{"formula": "GeSi11", "sg": "Cm", "case": "neutral Si vacancy (site 9 of 11), 36-atom cell", "xc": "DFT-PBEsol", "remark": "doubtful: the moment doesn't fit the electron count, so bands are partly filled on this k-mesh", "theoretical HOMO-LUMO gap [eV]": 0.000}
{"formula": "Pb₂SSe", "sg": "No. 99", "case": "substitutional Sb impurity at the Pb site (Sb_Pb) (next to 2 S and 4 Se), 1 of 16 replaced", "xc": "DFT-PBEsol", "theoretical HOMO-LUMO gap [eV]": 0.000}
{"formula": "Sn₂SeTe", "sg": "No. 166", "case": "neutral vacant Se site (Va_Se), cell size N_atoms = 28", "xc": "hybrid DFT (HSE06)", "remark": "doubtful: the step to a band edge, which was taken from another method's bands, may not hold here", "theoretical HOMO-LUMO gap [eV]": 0.000}
{"formula": "Zn6S4SeTe", "sg": "P3m1", "case": "Al substituting for Zn (site 5 of 6), 4.17% Al", "xc": "DFT-PBEsol", "theoretical HOMO-LUMO gap [eV]": 0.000}
{"formula": "Mo2SSeTe2", "sg": "P3m1", "case": "P substituting for Te (site 1 of 2), 1 in 8", "xc": "PBE+D3(BJ)", "theoretical HOMO-LUMO gap [eV]": 0.000}
{"formula": "Si₇Ge₆Sn", "sg": "No. 8", "case": "substitutional B impurity at the Si site (B_Si) (site 6 of 7), 1 of 21 replaced", "xc": "DFT-PBE", "theoretical HOMO-LUMO gap [eV]": 0.000}
{"formula": "BiSbSeTe2", "sg": "R3m", "case": "As substituting for Se, 1 in 7", "xc": "PBE+D3(BJ)", "theoretical HOMO-LUMO gap [eV]": 0.000}
{"formula": "BaAuInAs₂", "sg": "No. 156", "case": "neutral vacant Ba site (Va_Ba), cell size N_atoms = 30", "xc": "PBE+D3(BJ)", "theoretical HOMO-LUMO gap [eV]": 0.000}
{"formula": "ZrTiS₂Se₂", "sg": "No. 156", "case": "neutral native Se interstitial (Seᵢ), biaxial ε∥ = -3% on (0001), 24 atoms/cell", "xc": "DFT (LDA)", "remark": "doubtful: the moment doesn't fit the electron count, so bands are partly filled on this k-mesh", "theoretical HOMO-LUMO gap [eV]": 0.000}
{"formula": "Sn2Ge3Si3", "sg": "P3m1", "xc": "hybrid DFT (HSE06)", "theoretical HOMO-LUMO gap [eV]": 0.087}
{"formula": "1T-HfSe2", "sg": "P-3m1", "case": "Bi substituting for Se, 1 in 18", "xc": "r2SCAN+D3(BJ)", "theoretical HOMO-LUMO gap [eV]": 0.000}
{"formula": "Ge₅Si₉", "sg": "No. 1", "case": "neutral vacant Ge site (Va_Ge) (site 1 of 5), cell size N_atoms = 28", "xc": "mBJ", "remark": "doubtful: the moment doesn't fit the electron count, so bands are partly filled on this k-mesh", "theoretical HOMO-LUMO gap [eV]": 0.000}
{"formula": "Ga₅PAs₄", "sg": "No. 8", "case": "neutral vacant As site (Va_As) (site 1 of 4), cell size N_atoms = 30", "xc": "DFT (r2SCAN)", "theoretical HOMO-LUMO gap [eV]": 0.000}
{"formula": "TiPtSi", "sg": "No. 62", "case": "substitutional As impurity at the Si site (As_Si), doped with 25% arsenic", "xc": "DFT-PBEsol", "theoretical HOMO-LUMO gap [eV]": 0.000}
{"formula": "Cs₃BrI₂", "sg": "No. 65", "case": "neutral vacant I site (Va_I), cell size N_atoms = 24", "xc": "DFT-PBEsol", "theoretical HOMO-LUMO gap [eV]": 0.000}
{"formula": "SnSi₇", "sg": "No. 160", "case": "neutral vacant Si site (Va_Si) (site 3 of 7), cell size N_atoms = 32", "xc": "mBJ", "theoretical HOMO-LUMO gap [eV]": 0.000}
{"formula": "SnSb₂S₂Te₂", "sg": "No. 160", "case": "substitutional As impurity at the Te site (As_Te) (3-fold site), 1 of 8 replaced", "xc": "rev-vdW-DF2", "theoretical HOMO-LUMO gap [eV]": 0.000}
{"formula": "GeSi2", "sg": "P-1", "case": "Bi substituting for Ge (next to 1 Ge and 3 Si), 1 in 8", "xc": "rVV10", "theoretical HOMO-LUMO gap [eV]": 0.000}
{"formula": "rhombohedral bismuth selenide", "case": "substitutional Cl impurity at the Se site (Cl_Se) (6-fold site), doped with 8.33% chlorine", "xc": "PBE+D3", "theoretical HOMO-LUMO gap [eV]": 0.000}
{"formula": "Hf3Si3N8", "sg": "R3", "case": "C substituting for N (next to 3 Si), 1 in 16", "xc": "HSE06@PBE", "theoretical HOMO-LUMO gap [eV]": 2.236, "total spin magnetic moment of the cell [Bohr magnetons]": 1, "highest spin magnetic moment among all atomic sites [Bohr magnetons]": 0.233}
{"formula": "InGa3Sb4", "sg": "Amm2", "case": "Sn substituting for Sb (next to 2 Ga and 2 In), 12.5% Sn", "xc": "DFT-PBE", "theoretical HOMO-LUMO gap [eV]": 0.000}
{"formula": "Na₄PBr", "sg": "No. 166", "xc": "DFT (LDA)", "theoretical HOMO-LUMO gap [eV]": 0.000}
{"formula": "Bi₂InSbS₂Te₄", "case": "neutral Bi-on-S antisite defect (Bi_S) (next to 3 Bi, 2 In and 1 Sb) in a sheet, cell size N_atoms = 20", "xc": "DFT (r2SCAN)", "theoretical HOMO-LUMO gap [eV]": 0.000}
{"formula": "TiSnS₃Se", "sg": "No. 156", "case": "substitutional Ta impurity at the Ti site (Ta_Ti), 1 of 4 replaced", "xc": "hybrid DFT (HSE06)", "remark": "doubtful: the step to a band edge, which was taken from another method's bands, may not hold here", "theoretical HOMO-LUMO gap [eV]": 0.000}
{"formula": "rocksalt tin selenide", "sg": "No. 225", "xc": "DFT-PBE", "remark": "doubtful: the k-points may have missed a band edge, or a crossing of bands", "theoretical HOMO-LUMO gap [eV]": 0.068}
{"formula": "Pb₃CdS₄", "sg": "No. 47", "xc": "DFT-PBEsol", "theoretical HOMO-LUMO gap [eV]": 0.096}
{"formula": "Nb2AsP", "sg": "P1", "case": "Ti substituting for Nb (site 2 of 4), 1 in 12", "xc": "DFT (LDA)", "theoretical HOMO-LUMO gap [eV]": 0.000}
{"formula": "hexagonal GeSb4Te7", "sg": "P-3m1", "xc": "rVV10", "theoretical HOMO-LUMO gap [eV]": 0.136}
{"formula": "2H-MoS2", "sg": "P63/mmc", "case": "Fe substituting for Mo, 1 in 8", "xc": "optB88-vdW", "theoretical HOMO-LUMO gap [eV]": 0.000}
{"formula": "In₂Ga₃AlSb₆", "sg": "No. 156", "case": "neutral Al-on-Ga antisite defect (Al_Ga) (site 1 of 3), cell size N_atoms = 36", "xc": "DFT (LDA)", "theoretical HOMO-LUMO gap [eV]": 0.000}
{"formula": "Ge₅Si₃", "sg": "No. 160", "case": "neutral vacant Si site (Va_Si) (site 3 of 3), cell size N_atoms = 32", "xc": "DFT-PBEsol", "theoretical HOMO-LUMO gap [eV]": 0.000}
{"formula": "Ge7Si", "sg": "R3m", "case": "neutral H interstitial, 32-atom cell", "xc": "GFN1-xTB (tight binding)", "theoretical HOMO-LUMO gap [eV]": 0.000}